First-principles data

CePu₂O₆ (cerium plutonium oxide) (space group P3̄m1) by r²SCAN+U → mean atoms-in-molecules (AIM) basin volume for Ce 14.9 Å³, mean atoms-in-molecules (AIM) basin volume for Pu 15.2 Å³, mean atoms-in-molecules (AIM) basin volume for O 12.3 Å³
intermetallic Pd₇AgAu₄ (space group P1̄) by r2SCAN meta-GGA → net spin magnetic moment including spin–orbit interaction 0.00 μB per formula unit
LaIrGeN (space group P4/nmm) by r2SCAN meta-GGA → mean atoms-in-molecules (AIM) charge on La 1.83 e, mean atoms-in-molecules (AIM) charge on Ir -0.84 e, mean atoms-in-molecules (AIM) charge on Ge 0.73 e, mean atoms-in-molecules (AIM) charge on N -1.72 e
intermetallic LaPd₂Sn₃ (space group Pbcm) by r2SCAN meta-GGA → product of resistivity and electron mean free path along the least favourable axis 45.7 ×10⁻¹⁶ Ω m²
Pd7Au5 (space group C2/m) by r2SCAN meta-GGA → reflectance at 450 nm 57 %, reflectance at 550 nm 61 %, reflectance at 633 nm 63 %, reflectance at 650 nm 63 %
Cu₂NbGe (copper niobium germanide) (space group P4/mmm) by r2SCAN meta-GGA → mean atoms-in-molecules (AIM) charge on Cu -0.25 e, mean atoms-in-molecules (AIM) charge on Nb 1.05 e, mean atoms-in-molecules (AIM) charge on Ge -0.55 e
K₂TaI₂Br₄ (space group P1̄) by r²SCAN+rVV10 → m_e* at 7° from [111] 1.1 m_e, effective mass m_n* for electrons 18° away from the c axis 3.9 m_e, m_e* at 13° from [11̄0] 18 m_e
C₂H₄O (space group P2₁/c) by r²SCAN+rVV10 → enthalpy of formation -0.19 eV per atom
LiIn₂AsSe₂ (space group I4̄m2) by r²SCAN + spin-orbit coupling → depth of the split-off band below the valence-band maximum 0.34 eV, valence-band spin splitting 0.00 meV, α (VB spin splitting) 0.15 eV Å, SOC-induced conduction-band spin splitting 0.00 meV, spin-splitting strength α in the conduction band 0.07 eV Å
MgTi5S10 (space group P-1) by r2SCAN meta-GGA → elastic stiffness C45 -0.7 GPa, elastic stiffness C46 -1.2 GPa, elastic stiffness C56 16.6 GPa
K₂WCl₄F₂ (space group C2/m) by HSE06 hybrid DFT → maximum magnitude of the atomic-sphere moment μ(W) 0.85 μ_B
intermetallic RhIr (space group R3̄m) by r2SCAN meta-GGA → absorption cross section per particle volume (C_abs/V) for a small sphere immersed in water, 400 to 700 nm 6.6 μm²/μm³, absorption cross section per particle volume (C_abs/V) for a small sphere immersed in water, 700 to 1350 nm 1.7 μm²/μm³
intermetallic CaScZn₁₀ (space group Pmmm) by r2SCAN meta-GGA → color coordinate L* 79, a* coordinate in CIELAB color space 1, color parameter b* -3, chroma (C*_ab) 3
NpZrS4 (space group C2/m), 237Np Mössbauer spectrum by r²SCAN+rVV10 → δ_IS (Np, rel. to NpAl₂) -4 mm/s
intermetallic PdPt₂Bi₂ (space group R3̄m) by r2SCAN meta-GGA → ε″ (interband, 3 eV) 12, ε″ (interband, 5 eV) 6.9
Rb₃MnGe₂Br₉ (space group P3̄m1) by r²SCAN+U+rVV10 → hole effective mass in the ab plane 1.2 m_e, c-axis hole mass m_h,c 1.6 m_e